formula  case  method  remark  result
the reaction Ru(C6H6)(chd)* → Ru(C6H6)* + chd* on Ru(10-15) precovered with 5.9 O per nm²  1.69 nm² cell, chd: 1,3-cyclohexadiene  harmonic transition-state theory on optB88-vdW//rev-vdW-DF2  the same calculation in rev-vdW-DF2 missed its lab check on clean surfaces' barriers; the layer rearranges into a higher form than its reference, and a lower one may exist; an adsorbate's ring lies on the surface, and has nearly left its metal; the barrier may be far too high, as the path may not begin at the reactant's lowest pose; the search may have missed a lower arrangement of the layer; no saddle was found on the path; may be too fast, as any rise to the separated fragments isn't counted  log10(k<sub>1</sub>/s⁻¹), forward step, T = 200 °C 8.8; log10(k<sub>1</sub>/s⁻¹), forward step, T = 300 °C 9.9; log10(k<sub>1</sub>/s⁻¹), forward step, T = 400 °C 10.8
reaction AlH<sub>2</sub>(acac)* → AlH(acac)* + H* on Mo(110)  acac: acetylacetonate  harmonic transition-state theory on optB88-vdW//rev-vdW-DF2  the same calculation in rev-vdW-DF2 missed its lab check on barriers  log10(k<sub>1</sub>/s⁻¹), forward step, T = 200 °C 12.7; log10(k<sub>1</sub>/s⁻¹), forward step, T = 300 °C 12.8; log10(k<sub>1</sub>/s⁻¹), forward step, T = 400 °C 12.9; base-10 logarithm of the per-site reverse rate constant in s⁻¹ at 300 °C and unit coverages 10.9; log₁₀ of the surface reaction probability per collision from the gas phase at 300 °C 0.0
the reaction HCOO* → HCO* + O* on Ir(100)  -  harmonic transition-state theory on rev-vdW-DF2  this method missed its lab check on barriers  log10(k<sub>1</sub>/s⁻¹), forward step, T = 200 °C 5.3; log10(k<sub>1</sub>/s⁻¹), forward step, T = 300 °C 6.5; log10(k<sub>1</sub>/s⁻¹), forward step, T = 400 °C 7.3; base-10 logarithm of the per-site reverse rate constant in s⁻¹ at 300 °C and unit coverages 7.2
the reaction OC(O)CHCO* → CHC(O)O* + CO* on Rh(100)  -  harmonic transition-state theory on rev-vdW-DF2  this method missed its lab check on barriers  log10(k<sub>1</sub>/s⁻¹), forward step, T = 200 °C 5.5; log10(k<sub>1</sub>/s⁻¹), forward step, T = 300 °C 7.1; log10(k<sub>1</sub>/s⁻¹), forward step, T = 400 °C 8.3; base-10 logarithm of the per-site reverse rate constant in s⁻¹ at 300 °C and unit coverages 1.6
decomposition of Al(CH<sub>3</sub>)<sub>2</sub>Cl* to Al(CH<sub>3</sub>)Cl* + CH<sub>3</sub>* on hfac-covered Al-terminated θ-CuAl<sub>2</sub>(001) at 2.2 hfac/nm²  1.83 nm² cell, hfac: hexafluoroacetylacetonate  harmonic transition-state theory on RPBE//rev-vdW-DF2  the layer rearranges into a lower form than its reference; the layer has a lower arrangement that the search missed; counts from the reactant's rearranged layer; the top may be too high, as its layer is in a higher form than the reactant's; the search may have missed a lower arrangement of the layer; may be too fast, as any rise to the separated fragments isn't counted; the reactant is unbound in this method, so this means little  log10(k<sub>1</sub>/s⁻¹), forward step, T = 200 °C 3.0; log10(k<sub>1</sub>/s⁻¹), forward step, T = 300 °C 4.6; log10(k<sub>1</sub>/s⁻¹), forward step, T = 400 °C 5.7